DFT results

With PET-OMat-S (machine-learned potential), we obtain for In4GaAl3N8 (space group Cm) (+0.5% biaxial strain in the (001) plane) a V/N of 13.4 Å³ per atom.